| formula | space group | theory | formation energy [eV/atom] |
|---|---|---|---|
| La2Zn2BN3 | Pmma, #51 | r2SCAN | -0.95 |
| Al4O5 | P21 | r2SCAN | -2.97 |